Computed values

crystal  method  remark  structural energy difference relative to the I-42m form [meV atom⁻¹]
kesterite Cu2HgSnS4  PBE+D3  doubtful: it includes the strain energy of another functional's geometry  1.80